[DFT-PBEsol] W2Ta (Fmmm), (001)-oriented surface, thickness t = 20.3 Å: work function = 4.92 eV
[PBE+D3(BJ)] In4AlN5 (C2/m), (110) surface, 9.1 Å film: work function = 4.64 eV
[DFT-PBE] HfTe2, neutral Hf vacancy in a sheet, 36-atom cell: work function = 5.07 eV
[DFT-PBEsol] SrLaPd4As4 (C2/m), (010) surface, 8.6 Å film: work function = 3.89 eV